First-principles data

| Compound | Symmetry | Case | Method | Work function [eV] | experiment |
|---|---|---|---|---|---|
| Cu | Fm-3m | (110) surface, 8.8 Å film | WC | 4.44 | work function 4.7 eV (fcc, (110) face) |
| epsilon-Ag3Sn | - | (100) surface, 4.8 Å slab | GGA-PBEsol | 4.43 | - |